When the reaction Si-O + NH3 → Si-NH2 + H-O of one molecule with one Si-O bond in MgSiO3 in the amorphous state (at one 1.56 Å bond picked for a low transition state and for a low product, with the attacked Si bonded to 4 O, and the leaving O to 1 Si and 1 Mg at an angle of 135° to the bond, at the transition state) is calculated with r²SCAN+rVV10 (remark: a learned potential made the glass; other bonds change too; the attacked bond doesn't fully break; a higher saddle may lie on the way), the Bader charge on the attacked Si atom is 3.22 e, the net Bader charge on the departing O is -1.49 e, the net atomic charge of the molecule's N from Bader analysis is -1.48 e and the partial charge (Bader) on the transferred H is 0.64 e.
We ran DD-RSH-CAM on Ge(As) in α-arsenic telluride in C2/m (4i site, CN = 6 (Te), mean d = 2.87 Å) (remark: spin-orbit coupling matters here, and is left out; may be too deep; a charge may not be stable; this method missed its lab check) and found that its ε(0/-) − E_v is 0.14 eV and its E_c − ε(0/-) is 0.47 eV.
We ran HSE06 on r²SCAN geometries on an O atom (bonded to 3 Zn; 3.37 Å from the defect) at an O vacancy (charge +2; the missing O was bonded to 1 Ga and 3 Zn; nearest metals Zn at 2.0 Å, Zn at 2.3 Å, Zn at 2.5 Å, Ga at 3.2 Å and Ga at 3.2 Å) in amorphous oxide of Ga and Zn in the atomic ratio 1:1 (remark: such values missed their lab check; a learned potential made the glass; includes a lasting rearrangement of the glass) and found that its electric quadrupole coupling constant C_Q of the O-17 nucleus is 4.18 MHz.
We ran r²SCAN+rVV10 on the reaction Br* + H* → HBr(g) (recombinative desorption) at two neighbouring rebonded atoms at a step's foot (Si-Br and Ge-H) on Si(001)-(2×1):Cl surface with SB steps of the rebonded type, bare only at the reaction site (4.73 nm² surface cell) (remark: the saddle may be that of another motion) and found that its zero-point correction to the activation barrier is -0.05 eV.